Simulation summary

According to r2SCAN, strontium metatantalate [P4/mmm, No. 123] (+2% biaxial strain in the (001) plane, other dimensions held) has a median optical transition energy of 6.687 eV, a strain energy of 16.36 meV atom⁻¹ and an average in-plane normal stress (+ tensile, − compressive) of 9.447 GPa.

According to PBEsol, TlSbF8 [Amm2] has a median optical transition energy of 8.736 eV.

According to r2SCAN, SrVSbO6 [P-1, No. 2] (P-1 order with 33% unlike pairs) has a median optical transition energy of 7.155 eV and a ΔE relative to the Cm configuration of -44.73 meV atom⁻¹.

According to G0W0+BSE, In2PbZrO6 [R3, No. 146] has a median optical transition energy of 6.531 eV.

According to DD-RSH-CAM, strontium aluminum tantalate [P4/mmm, No. 123] (P4/mmm order with 33% unlike pairs) has a median optical transition energy of 12.05 eV.

At the PBE0 level, Rb2GeBr3Cl2I [P1, No. 1] shows a median optical transition energy of 7.777 eV.

At the HSE06+BSE level, RbMgBiCl6 [P312, No. 149] (at 3 GPa) shows a median optical transition energy of 8.040 eV.

At the WC level, rhombohedral silver bismuth selenide (at 1.5 GPa) shows a median optical transition energy of 2.206 eV.